Simulation summary

With transition-state theory on optB88-vdW//r²SCAN+rVV10, we obtain for the reaction [CHO2]* + Ru(tmm)(CO)3 → [CHO2]Ru(tmm)(CO)2* + CO (Ru(tmm)(CO)3 = tricarbonyl(trimethylenemethane)ruthenium) at a full inhibitor layer of HCOOH (bound by HCOOH + OH* → CHO2* + H2O; 4.1 per nm²) on a-SiO2 (4.1 OH/nm²) (1.45 nm² cell, gas at 10 Pa) (remark: not checked against measurements; an unconfirmed saddle; one patch of a glass that a learned potential made; the separated products may be too high; the slab has a lower form; with estimated vibrations) a common logarithm of the net per-site reaction rate in s⁻¹ at 150 °C, competition from other reactions ignored of -16.6, a common logarithm of the net per-site reaction rate in s⁻¹ at 250 °C, competition from other reactions ignored of -13.8 and a common logarithm of the net per-site reaction rate in s⁻¹ at 350 °C, competition from other reactions ignored of -11.8.